Calculated properties

Compound & Functional & Remark & Thermochemical threshold energy at 0 K [eV] \\
\hline
the gas-phase dissociative electron attachment e⁻ + SbCl2(SH) → SbCl2 + SH⁻ & B2GP-PLYP-D3(BJ)//ωB97X-D3(BJ) & not checked against measurements & 0.38 \\